Simulation summary

formula  space group  theory  remark  formation energy [eV per atom]
FePdPtTe6  P312  MS-B86bl  doubtful: it includes the strain energy of another functional's geometry  -0.3